Computed values

According to SCAN, TaAg2KS4 in I-42m, No. 121 has a theoretical minimum direct band gap of 1.495 eV. According to LDA, Sb3Al3PAs5 in P3m1, No. 156 has a density of states within about 0.4 eV of the Fermi energy of 0.191 states/eV per atom. According to PBEsol, FeIr3Sn4 in R3 (+2.4% biaxial strain in the (0001) plane, other dimensions held) (remark: not the ground state) has a magnetization M of 0.20 μ_B/atom. At the PBE+D3(BJ) level, Hf2ZrSiSe8 in Amm2 shows an atomic volume of 24.7 Å³ per atom. According to PBEsol, NiPdCoMn in Pmm2, No. 25 has a density of states within about 0.2 eV of the Fermi energy of 0.788 states/eV per atom, an average Fermi velocity of 2.854 10⁵ m/s, a spin polarization near EF of -52.16 % and a maximum local spin moment of 3.392 Bohr magnetons. At the r²SCAN level, BaMnSbBi in I4/mmm, No. 139 (remark: doubtful: it includes the strain energy of another functional's geometry) shows an E_form of -0.79 eV per atom. At the PBE level, NiCu2Se3 in P-6m2, No. 187 (P = 6 GPa) shows a unit cell dimension a of 3.913 Å, a cell length c of 16.81 Å, a D_calc of 6.296 g cm⁻³, a mean NN distance of 2.315 Å, a d_min(Se–first shell) of 2.259 Å and a maximum first-shell Se–neighbour separation r_max of 2.423 Å. According to WC, Ni4CoSi10 in R-3m, No. 166 (-1.5% [0001] uniaxial strain) has a density of states within about 0.4 eV of the Fermi energy of 0.222 states/eV per atom. At the B3LYP level, GaBi2ScO6 in R3, No. 146 (-0.5% [0001] uniaxial strain) shows a theoretical minimum direct band gap of 4.792 eV. According to r²SCAN, a sheet of GeSe (on the lattice of GeS) has a theoretical electronic band gap of 0.23 eV. At the PBEsol level, a two-dimensional structure of FeRuCSe shows a magnetization M of 0.32 μ_B/atom. According to LDA, SnSiO4 in Cmmm, No. 65 has a theoretical electronic band gap of 2.41 eV. At the PBE level, NbSi5C3Ge3 in P3m1, No. 156 (biaxially strained by +2.4% in the (0001) plane) shows a strain perpendicular to the (0001) plane of -1.798 %. According to PBE, FeCoPtNi in Pmmm (+2% uniaxial strain along [010], other dimensions held) has a density of states within about 0.2 eV of the Fermi energy of 0.689 states/eV per atom, a spin polarization near EF of -44.43 % and a maximum local spin moment of 2.915 Bohr magnetons. According to PBE, Zn4S3Te in Cm (at 4 GPa) has an atomic volume of 21.1 Å³ per atom. According to vdW-DF-C09, PbCdTeSe in P-6m2, No. 187 has an atomic volume of 37.5 Å³ per atom.